First-principles data

ordered Mg$_{0.75}$Zn$_{0.25}$S [Pm-3m, no. 221], -1.5% (001) biaxial strain by DFT (PBE) (remark: without LO-TO splitting) → highest Γ-point phonon frequency 343 1/cm